Simulation summary

Crystal	Symmetry	Case	Method	Remark	Result
baddeleyite-type HfO2	-	substitutional arsenic impurity at the hafnium site, charge -1, atom: As with 3 O at 1.83 to 1.87 Å, part of the defect	r²SCAN	-	ground-state Bader charge of As 1.82 e
ZB GaAs	-	gallium vacancy defect paired with a substitutional silicon impurity at the arsenic site, charge -2, atom: As with 3 Ga at 2.42 to 2.45 Å, 2.2 Å from the defect	r²SCAN	-	ground-state Bader charge of As -0.55 e; shift in the QTAIM atomic charge of As from its value in the defect-free crystal 0.12 e
CuAu-I ordered InGaAs2	P-4m2	Si on In's site, In and Ga in alternate (001) planes (the real alloy is mostly random), charge +1	r²SCAN	-	q_Bader(As) averaged over 4 atoms 2.4 Å from the defect center -0.74 e; q_Bader(In) averaged over 4 atoms 4.1 Å from the defect center 0.71 e; q_Bader(Ga) averaged over 7 atoms 4.1 Å from the defect center 0.68 e
GaP	F-43m	As on P's site at the antiphase boundary on (110), after sliding sideways from the ideal structure, charge 0	r²SCAN (VASP)	-	QTAIM charge of As in the site adjacent to the fault plane -0.4 e; d_min(As–P) at the site closest to the fault plane 2.319 angstrom; As off-site displacement (site nearest the fault plane) 0.03 angstrom; Bader charge of As far from the fault -0.7 e; d_min(As–Ga) far from the fault 2.426 angstrom; distance of the As atom from its ideal site in the bulk-like region far from the fault 0.00 angstrom
AlN	P63mc	As on Al's site at the inversion domain boundary of the type IDB* on (10-10), charge 0	r²SCAN	-	QTAIM charge of As in the site adjacent to the fault plane 1.27 e; distance between arsenic and its closest atom, for As on the site nearest the fault plane 1.905 angstrom; Bader charge of As far from the fault 1.30 e; nearest-neighbor distance of As far from the fault 1.931 angstrom; relaxation volume Ω_rel in the bulk-like region distant from the fault 6.8 Å^3
NiAl(110) (clean surface)	-	As atom (bonded to 3 H, and to Ni of the surface) of intact adsorbed AsH3, 1.08 nm⁻² coverage	r²SCAN on r²SCAN+rVV10 geometries	at best metastable, as a reacted form is lower	ground-state Bader charge of As 0.75 e; q_Bader(As) with the core hole (hole charge included) 0.45 e; increase in the adsorbate's Bader electron population with the core hole (an overestimate of the charge transfer) 0.74
ZnTe	F-43m	As on Te's site at the intrinsic stacking fault on (111), charge -1	r²SCAN	-	QTAIM charge of As in the site adjacent to the fault plane -0.78 e; distance between arsenic and its closest atom, for As on the site nearest the fault plane 2.402 angstrom; Bader charge of As far from the fault -0.78 e; nearest-neighbor distance of As far from the fault 2.399 angstrom
BN	F-43m	arsenic on a nitrogen site at a coherent twin boundary (CTB) on (111), ortho-twin, in the 0 charge state	r²SCAN	-	QTAIM charge of As in the site adjacent to the fault plane -1.01 e; distance between arsenic and its closest atom, for As on the site nearest the fault plane 1.819 angstrom; Bader charge of As far from the fault -1.05 e; nearest-neighbor distance of As far from the fault 1.817 angstrom; relaxation volume Ω_rel in the bulk-like region distant from the fault 13.5 Å^3
pristine molybdenum (110) substrate	-	As atom (bonded to 3 H, and to Mo of the surface) of intact adsorbed AsH3, 0.89 nm⁻² coverage	r²SCAN on r²SCAN+rVV10 geometries	at best metastable, as a reacted form is lower	ground-state Bader charge of As 0.63 e; q_Bader(As) with the core hole (hole charge included) 0.34 e; increase in the adsorbate's Bader electron population with the core hole (an overestimate of the charge transfer) 0.74